Simulation summary

According to r2SCAN+rVV10, Ir on As's site in monoclinic As2Se3 in P21/c (on the 4e site with 3 Se neighbours at a mean 2.43 Å) has a distance from the Ir atom to its nearest neighbour, As (charge -3) of 2.38 Å and a displacement of the Ir atom from the lattice site (charge -3) of 1.31 Å.